Calculated properties

Crystal  Symmetry  Method  Coulomb parameter μ
CuZnS$_2$  P$\bar{4}$m2, No. 115  a calculation of the electrons' pair interaction (RPA screening on LDA's bands)  0.32